DFT results

## non-crystalline In-Ga oxide of metal composition In:Ga = 2:1, O atom (bonded to 2 In and 2 Ga; 3.23 Å from the defect) at interstitial H (charge -1; as H on metal; nearest metals Ga at 1.7 Å, In at 1.9 Å, Ga at 3.0 Å, In at 3.2 Å and In at 3.4 Å)
LAK on r2SCAN geometries results
remark: such values missed their lab check; a learned potential made the glass; the structure isn't a minimum in HSE06; usually not the lowest form at this charge
¹⁷O quadrupolar coupling constant C_Q: -2.21 MHz

## a-InGaZnO (In:Ga:Zn = 5:1:3), O atom (of a hydroxyl; neighbours Zn at 2.09 Å (which has 5 O), In at 2.13 Å (5 O), In at 2.49 Å (5 O); H at 1.002 Å; 1.0 Å from the defect) at interstitial H (charge -1; as a hydroxyl; nearest metals Zn at 2.3 Å, Zn at 2.4 Å, In at 2.5 Å, Zn at 2.7 Å and Ga at 2.8 Å)
r2SCAN meta-GGA results
remark: such values missed their lab check; a learned potential made the glass; the structure isn't a minimum in HSE06; it may ionize in a larger cell; metals trap two of the electrons, and in HSE06 such forms are almost never as stable as charge +1; includes a lasting rearrangement of the glass; the sign means little, as η is near 1
¹⁷O quadrupolar coupling constant C_Q: 3.76 MHz
asymmetry parameter η of the electric field gradient tensor: 0.97

## a-InGaZnO (In:Ga:Zn = 2:3:1), O atom (bonded to 3 In and 1 Zn; 2.73 Å from the defect) at an O vacancy with one H 6.0 Å away (charge -1; as H on metal; the missing O was bonded to 1 In and 2 Ga; the metals nearest to the vacant site are In at 2.0 Å, Zn at 2.3 Å, Ga at 2.5 Å, Ga at 3.0 Å and In at 3.1 Å)
LAK on r2SCAN geometries results
remark: such values missed their lab check; a learned potential made the glass; it may ionize in a larger cell; metals trap two of the electrons, and in HSE06 such forms are almost never as stable as charge +1
¹⁷O quadrupolar coupling constant C_Q: -1.94 MHz

## a-InGaZnO (In:Ga:Zn = 3:1:2), O atom (bonded to 3 In and 1 Zn; 3.13 Å from the defect) at two interstitial H from a split H2 (charge 0; as one H on metal and a hydroxyl; the metals nearest to either H are Zn at 1.6 Å, Zn at 1.9 Å, Ga at 2.3 Å, Zn at 2.5 Å and In at 2.7 Å)
HSE06 on r2SCAN geometries results
remark: such values missed their lab check; a learned potential made the glass; includes a lasting rearrangement of the glass
¹⁷O quadrupolar coupling constant C_Q: -2.35 MHz

## non-crystalline Ga-Zn oxide of metal composition Ga:Zn = 1:2, O atom (bonded to 1 Ga and 3 Zn; 2.77 Å from the defect) at an O vacancy holding one H (charge -1; as H on metal; the missing O was bonded to 4 Zn; nearest metals Zn at 1.7 Å, Zn at 2.0 Å, Zn at 2.3 Å, Zn at 2.7 Å and Zn at 3.3 Å)
HSE06 on r2SCAN geometries results
remark: such values missed their lab check; a learned potential made the glass; it may ionize in a larger cell; metals trap two of the electrons, and in HSE06 such forms are almost never as stable as charge +1; includes a lasting rearrangement of the glass
¹⁷O quadrupolar coupling constant C_Q: -4.33 MHz

## non-crystalline In-Zn oxide of metal composition In:Zn = 1:3, O atom (bonded to 2 In and 2 Zn at 1.95 to 2.32 Å), non-defective cell, melt-quench realization 5
LAK on r2SCAN geometries results
remark: such values missed their lab check; a learned potential made the glass
¹⁷O quadrupolar coupling constant C_Q: 2.57 MHz

## non-crystalline In-Zn oxide of metal composition In:Zn = 1:2, O atom (neighbours Zn at 1.96 Å (which has 4 O), Zn at 1.99 Å (4 O), Zn at 1.99 Å (5 O), In at 2.19 Å (4 O); 2.51 Å from the defect) at an O vacancy with one H 2.9 Å away (charge -1; as H on metal; the missing O was bonded to 1 In and 3 Zn; the metals nearest to the vacant site are Zn at 1.5 Å, Zn at 1.6 Å, Zn at 1.9 Å, In at 2.7 Å and In at 2.9 Å)
HSE06 on r2SCAN geometries results
remark: such values missed their lab check; a learned potential made the glass; metals trap two of the electrons, and in HSE06 such forms are almost never as stable as charge +1
¹⁷O quadrupolar coupling constant C_Q: -2.65 MHz
asymmetry parameter η of the electric field gradient tensor: 0.52

## a-InGaZnO (In:Ga:Zn = 10:1:1), O atom (bonded to 3 In; to 3 In and 1 Zn without the defect; 2.25 Å from the defect) at an O vacancy (charge +2; the missing O was bonded to 4 In; nearest metals In at 2.1 Å, In at 2.4 Å, In at 2.4 Å, In at 2.7 Å and In at 3.6 Å)
r2SCAN meta-GGA results
remark: such values missed their lab check; a learned potential made the glass
¹⁷O quadrupolar coupling constant C_Q: 5.03 MHz
asymmetry parameter η of the electric field gradient tensor: 0.89

## a-InGaZnO (In:Ga:Zn = 3:2:1), O atom (bonded to 2 Ga and 1 Zn; 2.82 Å from the defect) at an O vacancy holding one H (charge +1; as H on metal; the missing O was bonded to 2 In, 1 Ga and 1 Zn; nearest metals Ga at 1.8 Å, Zn at 2.1 Å, In at 2.2 Å, In at 2.5 Å and In at 3.4 Å)
HSE06 on r2SCAN geometries results
remark: such values missed their lab check; a learned potential made the glass
¹⁷O quadrupolar coupling constant C_Q: 6.14 MHz

## a-InGaZnO (In:Ga:Zn = 1:3:6), O atom (neighbours Ga at 1.82 Å (which has 4 O), Ga at 1.85 Å (4 O), Zn at 2.16 Å (3 O); 2.55 Å from the defect) at an O vacancy holding one H (charge -1; as H on metal; the missing O was bonded to 4 Zn; nearest metals Zn at 1.6 Å, Zn at 1.8 Å, Zn at 1.8 Å, Zn at 2.3 Å and Zn at 3.1 Å)
LAK on r2SCAN geometries results
remark: such values missed their lab check; a learned potential made the glass; metals trap two of the electrons, and in HSE06 such forms are almost never as stable as charge +1
¹⁷O quadrupolar coupling constant C_Q: 4.77 MHz
asymmetry parameter η of the electric field gradient tensor: 0.32

## Ga2O3 with an amorphous structure, O atom (neighbours Ga at 1.84 Å (which has 4 O), Ga at 1.86 Å (4 O), Ga at 1.87 Å (3 O); 2.72 Å from the defect) at interstitial H (charge -1; as H on metal; nearest metals Ga at 1.5 Å, Ga at 2.6 Å, Ga at 2.6 Å, Ga at 2.7 Å and Ga at 3.4 Å)
HSE06 on r2SCAN geometries results
remark: such values missed their lab check; a learned potential made the glass; usually not the lowest form at this charge
¹⁷O quadrupolar coupling constant C_Q: 5.52 MHz
asymmetry parameter η of the electric field gradient tensor: 0.21

## non-crystalline In-Ga oxide of metal composition In:Ga = 1:5, O atom (bonded to 3 Ga at 1.88 to 1.95 Å) (the lower in coupling of 2 such), non-defective cell, melt-quench realization 8
LAK on r2SCAN geometries results
remark: such values missed their lab check; a learned potential made the glass
¹⁷O quadrupolar coupling constant C_Q: 4.43 MHz

## non-crystalline In-Zn oxide of metal composition In:Zn = 2:1, O atom (bonded to 3 In; 2.97 Å from the defect) at an O vacancy (charge 0; the missing O was bonded to 3 In and 1 Zn; nearest metals Zn at 1.8 Å, In at 1.8 Å, In at 2.5 Å, In at 2.7 Å and Zn at 3.8 Å)
LAK on r2SCAN geometries results
remark: such values missed their lab check; a learned potential made the glass
¹⁷O quadrupolar coupling constant C_Q: 3.57 MHz

## non-crystalline In-Ga oxide of metal composition In:Ga = 3:1, O atom (bonded to 3 In and 1 Ga; 3.93 Å from the defect) at interstitial H (charge +1; as a hydroxyl; nearest metals Ga at 2.5 Å, In at 2.5 Å, In at 2.6 Å, In at 2.6 Å and In at 3.1 Å)
LAK on r2SCAN geometries results
remark: such values missed their lab check; a learned potential made the glass
¹⁷O quadrupolar coupling constant C_Q: -2.48 MHz

## a-InGaZnO (In:Ga:Zn = 1:1:2), O atom (neighbours Zn at 2.00 Å (which has 4 O), Zn at 2.02 Å (4 O), Zn at 2.03 Å (4 O), In at 2.17 Å (6 O); 3.62 Å from the defect) at an O vacancy with one H 3.4 Å away (charge -1; as H on metal; the missing O was bonded to 1 Ga and 3 Zn; the metals nearest to the vacant site are Zn at 1.5 Å, Ga at 1.6 Å, Zn at 2.8 Å, Zn at 3.3 Å and Zn at 3.4 Å)
HSE06 on r2SCAN geometries results
remark: such values missed their lab check; a learned potential made the glass; metals trap two of the electrons, and in HSE06 such forms are almost never as stable as charge +1
¹⁷O quadrupolar coupling constant C_Q: -1.34 MHz
asymmetry parameter η of the electric field gradient tensor: 0.29

## amorphous Ga-Zn oxide (Ga:Zn = 5:1), O atom (bonded to 2 Ga and 2 Zn; 2.59 Å from the defect) at an O vacancy holding two H (charge +2; as one H on metal and a hydroxyl; the missing O was bonded to 2 Ga and 1 Zn; nearest metals Ga at 1.8 Å, Ga at 2.1 Å, Zn at 2.5 Å, Ga at 2.9 Å and Ga at 3.1 Å)
LAK on r2SCAN geometries results
remark: such values missed their lab check; a learned potential made the glass
¹⁷O quadrupolar coupling constant C_Q: 3.22 MHz

## a-InGaZnO (In:Ga:Zn = 1:2:1), O atom (bonded to 1 In and 2 Ga at 1.88 to 2.15 Å), non-defective cell, melt-quench realization 8
LAK on r2SCAN geometries results
remark: such values missed their lab check; a learned potential made the glass
¹⁷O quadrupolar coupling constant C_Q: -4.00 MHz

## In2O3 with an amorphous structure, O atom (bonded to 4 In; 3.84 Å from the defect) at interstitial H (charge -1; as a hydroxyl; nearest metals In at 2.5 Å, In at 2.6 Å, In at 2.8 Å, In at 2.9 Å and In at 3.0 Å)
LAK on r2SCAN geometries results
remark: such values missed their lab check; a learned potential made the glass; it may ionize in a larger cell; metals trap two of the electrons, and in HSE06 such forms are almost never as stable as charge +1; includes a lasting rearrangement of the glass
¹⁷O quadrupolar coupling constant C_Q: -1.61 MHz

## non-crystalline In-Zn oxide of metal composition In:Zn = 1:5, O atom (bonded to 4 Zn; 3.37 Å from the defect) at two interstitial H from a split H2 (charge 0; as one H on metal and a hydroxyl; the metals nearest to either H are Zn at 1.6 Å, Zn at 2.4 Å, Zn at 2.5 Å, In at 2.6 Å and In at 2.7 Å)
r2SCAN meta-GGA results
remark: such values missed their lab check; a learned potential made the glass; includes a lasting rearrangement of the glass
¹⁷O quadrupolar coupling constant C_Q: -1.80 MHz
asymmetry parameter η of the electric field gradient tensor: 0.44

## non-crystalline In-Ga oxide of metal composition In:Ga = 1:2, O atom (bonded to 1 In and 2 Ga; to 1 In and 3 Ga without the defect; 2.04 Å from the defect) at an O vacancy (charge +2; the missing O was bonded to 2 In and 1 Ga; nearest metals Ga at 2.2 Å, In at 2.5 Å, Ga at 2.5 Å, In at 2.9 Å and In at 3.5 Å)
r2SCAN meta-GGA results
remark: such values missed their lab check; a learned potential made the glass
¹⁷O quadrupolar coupling constant C_Q: 4.58 MHz
asymmetry parameter η of the electric field gradient tensor: 0.55

## non-crystalline Ga-Zn oxide of metal composition Ga:Zn = 1:1, O atom (bonded to 1 Ga and 3 Zn at 1.88 to 2.19 Å), non-defective cell, melt-quench realization 4
r2SCAN with semicore states results
remark: such values missed their lab check; a learned potential made the glass
¹⁷O quadrupolar coupling constant C_Q: -3.27 MHz

## a-InGaZnO (In:Ga:Zn = 1:4:1), O atom (bonded to 2 Ga; to 3 Ga without the defect; 3.18 Å from the defect) at an O vacancy (charge 0; the missing O was bonded to 2 Ga; nearest metals Ga at 1.7 Å, Ga at 1.7 Å, Zn at 2.7 Å, Ga at 2.9 Å and Zn at 3.1 Å)
LAK on r2SCAN geometries results
remark: such values missed their lab check; a learned potential made the glass; the sign means little, as η is near 1
¹⁷O quadrupolar coupling constant C_Q: -5.13 MHz

## non-crystalline Ga-Zn oxide of metal composition Ga:Zn = 2:1, O atom (bonded to 2 Ga and 1 Zn; 2.73 Å from the defect) at interstitial H (charge +1; as a hydroxyl; nearest metals Ga at 2.4 Å, Zn at 2.5 Å, Zn at 2.6 Å, Ga at 2.8 Å and Ga at 3.1 Å)
LAK on r2SCAN geometries results
remark: such values missed their lab check; a learned potential made the glass
¹⁷O quadrupolar coupling constant C_Q: 4.35 MHz

## non-crystalline Ga-Zn oxide of metal composition Ga:Zn = 1:5, O atom (bonded to 1 Ga and 3 Zn; 3.21 Å from the defect) at an O vacancy with one H 2.6 Å away (charge -1; as H on metal; the missing O was bonded to 1 Ga and 2 Zn; the metals nearest to the vacant site are Zn at 1.4 Å, Zn at 1.5 Å, Zn at 1.8 Å, Ga at 2.5 Å and Zn at 2.9 Å)
r2SCAN meta-GGA results
remark: such values missed their lab check; a learned potential made the glass; it may ionize in a larger cell; metals trap two of the electrons, and in HSE06 such forms are almost never as stable as charge +1
¹⁷O quadrupolar coupling constant C_Q: -4.11 MHz
asymmetry parameter η of the electric field gradient tensor: 0.60

## low-density amorphous InGaZnO4 (5.53 g/cm³), O atom (bonded to 1 In, 1 Ga and 1 Zn; 3.23 Å from the defect) at two interstitial H from a split H2 (charge 0; as one H on metal and a hydroxyl; the metals nearest to either H are Zn at 1.6 Å, Ga at 2.4 Å, Zn at 2.5 Å, Ga at 2.6 Å and Zn at 2.7 Å)
LAK on r2SCAN geometries results
remark: such values missed their lab check; a learned potential made the glass
¹⁷O quadrupolar coupling constant C_Q: 5.49 MHz

## non-crystalline In-Zn oxide of metal composition In:Zn = 1:1, O atom (bonded to 1 In and 3 Zn; 3.21 Å from the defect) at an O vacancy holding one H (charge +1; as H on metal; the missing O was bonded to 2 In and 2 Zn; nearest metals Zn at 1.9 Å, In at 2.1 Å, In at 2.2 Å, Zn at 2.3 Å and Zn at 3.0 Å)
r2SCAN meta-GGA results
remark: such values missed their lab check; a learned potential made the glass
¹⁷O quadrupolar coupling constant C_Q: 2.86 MHz
asymmetry parameter η of the electric field gradient tensor: 0.40

## a-InGaZnO (In:Ga:Zn = 3:1:1), O atom (bonded to 3 In and 1 Zn; 3.55 Å from the defect) at an O vacancy (charge +2; the missing O was bonded to 4 In; nearest metals In at 2.2 Å, In at 2.4 Å, In at 2.5 Å, In at 2.8 Å and Zn at 3.3 Å)
HSE06 on r2SCAN geometries results
remark: such values missed their lab check; a learned potential made the glass; includes a lasting rearrangement of the glass
¹⁷O quadrupolar coupling constant C_Q: 3.19 MHz

## non-crystalline In-Ga oxide of metal composition In:Ga = 1:1, O atom (bonded to 1 In and 3 Ga at 1.91 to 2.45 Å), non-defective cell, melt-quench realization 7
LAK on r2SCAN geometries results
remark: such values missed their lab check; a learned potential made the glass
¹⁷O quadrupolar coupling constant C_Q: -3.33 MHz

## a-InGaZnO (In:Ga:Zn = 2:1:2), O atom (bonded to 1 Ga and 2 Zn; to 1 In, 1 Ga and 2 Zn without the defect; 3.36 Å from the defect) at an O vacancy with one H 2.1 Å away (charge -1; as H on metal; the missing O was bonded to 3 In and 1 Zn; the metals nearest to the vacant site are Zn at 1.7 Å, In at 1.7 Å, In at 2.1 Å, In at 2.6 Å and Zn at 3.6 Å)
HSE06 on r2SCAN geometries results
remark: such values missed their lab check; a learned potential made the glass; it may ionize in a larger cell; metals trap two of the electrons, and in HSE06 such forms are almost never as stable as charge +1; the sign means little, as η is near 1
¹⁷O quadrupolar coupling constant C_Q: 2.95 MHz

## non-crystalline In-Zn oxide of metal composition In:Zn = 5:1, O atom (bonded to 3 In and 1 Zn; 3.71 Å from the defect) at an O vacancy (charge +2; the missing O was bonded to 1 In and 2 Zn; nearest metals Zn at 2.0 Å, Zn at 2.1 Å, In at 2.3 Å, Zn at 3.2 Å and In at 3.6 Å)
r2SCAN meta-GGA results
remark: such values missed their lab check; a learned potential made the glass
¹⁷O quadrupolar coupling constant C_Q: -2.34 MHz
asymmetry parameter η of the electric field gradient tensor: 0.41